{"compound": "LuAlO3", "space_group": "Cm", "method": "r2SCAN", "mean distance from the Lu site to its first shell of neighbours [Å]": 2.192}